Formula & Case & Theory & Remark & Change in adsorption energy relative to the clean surface (positive = weaker binding) [eV] \\
\hline
HCO adsorbed on the (111) face of rhodium with an existing adlayer of 1.9 acac/nm² & 1.57 nm² cell, acac: acetylacetonate & optB88-vdW//rev-vdW-DF2 & the same calculation in rev-vdW-DF2 missed its lab check on clean surfaces; an adsorbed state may be short-lived; the clean surface's cell may differ in width & 0.00 \\
NH2NH adsorbed on Ru(0001) precovered with 1.3 chd per nm² & 1.59 nm² cell, chd: 1,3-cyclohexadiene & RPBE//rev-vdW-DF2 & the same calculation in rev-vdW-DF2 missed its lab check on clean surfaces; the search may have missed a lower arrangement of the layer; the clean surface's cell may differ in width & 0.23 \\
NO adsorbed on Ir(111) precovered with 1.9 (EtCp) per nm² & 1.61 nm² cell & optB88-vdW//rev-vdW-DF2 & the same calculation in rev-vdW-DF2 missed its lab check on clean surfaces; the layer rearranges into a lower form than its reference; the clean surface's cell may differ in width & -0.10 \\
MoH2Cp2 adsorbed on Mo(321) precovered with 10.8 NH per nm² & 1.67 nm² cell & rev-vdW-DF2 & this method missed its lab check on clean surfaces; a pose with a barely broken bond is lower; an adsorbed state may be short-lived; an adsorbate's ring lies on the surface, and has nearly left its metal; it may split as it lands; it binds differently on the clean surface & 4.05 \\
Si3H8/C6H6-covered tetragonal MoSi2(112) (Si-terminated, 1.8 C6H6/nm²) & surface cell area 1.65 nm² & rev-vdW-DF2 & this method missed its lab check on clean surfaces; the clean surface's cell may differ in width & -0.14 \\